Calculated properties

(11-20) GeSi3 surface [P3m1], H-terminated 5.8 Å slab | HSE06@PBE | ionization energy 5.55 eV
InAl2N3 [P3m1], (11-20) surface, 9.8 Å film | PBEsol+D3(BJ) | ionization energy 5.28 eV
Hf3ZrSe6S2, 2D slab | GGA-PBEsol | ionization energy 5.74 eV
ScBiSb2Te6 [Cm], 2D slab, 1 ML | DFT-LDA (remark: doubtful) | ionization energy 5.71 eV
MnSb2F12, point defect Sn_Sb in a sheet, 25% Sn doping | HSE06 hybrid DFT (remark: doubtful) | ionization energy 10.40 eV
SnSSe [C2/m], 2D slab, layer count 3 | PBE+D3(BJ) | ionization energy 6.14 eV
beta-Y2Si2O7 [C2/m], (110) surface, 5.4 Å film | GGA-PBEsol | ionization energy 6.15 eV
(010) CuInSeS surface [Cc], 8.0 Å thick film | r2SCAN meta-GGA | ionization energy 5.16 eV